Crystal & Case & Theory & Remark & Vacancy-mechanism activation energy referenced to Cu self-diffusion, ΔE$_{m}$ − E$_{b}$ with E$_{b}$ positive for attraction [eV] \\
\hline
Re-for-Cu substitution in amorphous Cu$_{50}$Ta$_{50}$ & site-averaged & RPBE on r²SCAN geometries & the same calculation in r2SCAN missed its lab check; a learned potential made the glass; only 2 sites gave a value; sites were chosen for an easy hop of the host's atom & 0.08 \\